DFT results

| formula | space group | system | theory | remark | formation energy from the elements [eV/atom] |
|---|---|---|---|---|---|
| gamma-brass Cd8Au5 | - | - | DFT-PBE | - | -0.1 |
| ordered HfSe0.5S1.5 | - | 2D sheet | optB88-vdW | doubtful: it includes the strain energy of another functional's geometry | -1.7 |
| Rb4AlGa3O8 | P-4m2 | - | SevenNet-0+D3(BJ) (machine-learned potential) | - | -2.0 |
| SnHfSi2O8 | P-1, triclinic | - | DFT-PBE | - | -2.5 |
| MgCdZnO3 | Imm2 | - | DFT-PBEsol | - | -1.7 |
| W2NbS6 | Cm, monoclinic | - | PET-OMAD-S (machine-learned potential) | doubtful: it includes the strain energy of another functional's geometry | -1.0 |
| HfTaSe4 | C2/m | - | PET-OMAD-S (machine-learned potential) | doubtful: it includes the strain energy of another functional's geometry | -1.0 |
| Pb2SnLa | P4/mmm, tetragonal | - | rSCAN | - | -0.5 |